Simulation summary

Compound	Space group	Case	Method	Remark	Result
PbFeBa2O6	#225	P = 6 GPa	hybrid DFT (HSE06)	not the ground state	net magnetic moment 0.40 μB per atom
GaB4AsSb4	#8	-	hybrid DFT (HSE06)	-	calculated band gap 0.52 eV